Simulation summary

At the PET-OMat-S (machine-learned potential) level, PZr3 in I-4 shows a V/N of 19.8 A^3/atom.
At the LDA level, As2S2Se in R-3m shows a V/N of 20.1 A^3/atom.
At the r2SCAN level, KLaAs in Imm2 (at 4 GPa) shows a V/N of 28.6 A^3/atom.
According to r²SCAN+rVV10, Ba3CrO9Ta2 in P-3m1 (+2% uniaxial strain parallel to [0001]) has a V/N of 13.3 A^3/atom.